First-principles data

## corundum (Al2O3), N_O-Cu_i complex, charge -1, spin 1/2, about C1 symmetry, nucleus: O with 4 Al at 1.87 to 1.99 Å, 1.91 Å from the atom with the most spin
hybrid DFT (HSE06) results
remark: this charge is never the stable one
¹⁷O A-tensor eigenvalue of smallest magnitude: -24.3 MHz
¹⁷O A-tensor eigenvalue of intermediate magnitude: -24.3 MHz
¹⁷O A-tensor eigenvalue of largest magnitude: -30.7 MHz
core spin-polarisation contribution to A_iso(¹⁷O): 1.01 MHz

## SiO2-on-silicon system with (110) substrate orientation, added O atom (bonded to 1 H at 0.96 Å and 1 Si at 1.63 Å with an angle of 113°; 1.9 Å into the amorphous SiO2 from the interface) at a Si dangling bond (backed by two O and one Si) with added OH (charge 0; 1.6 Å into the amorphous SiO2 from the interface) in a stack
hybrid DFT (HSE06) results
remark: one small model of the interface
oxygen partial atomic charge (IAO scheme, ground state): -0.83 e